crystal  case  theory  remark  impurity segregation energy from substitutional solution in bulk molybdenum, energetically most favourable site (negative if bound) [eV]
Hf at the bcc Mo Σ5 (310)[001] symmetric tilt GB  0.78 nm² per solute atom  r2SCAN  this method missed its lab check  -0.30